Simulation summary

According to r²SCAN, the (001) surface plane of C1 Sc2 Sn2 Y2 (I4/mmm) (15.5 Å slab) has a surface formation energy of 0.63 J m⁻².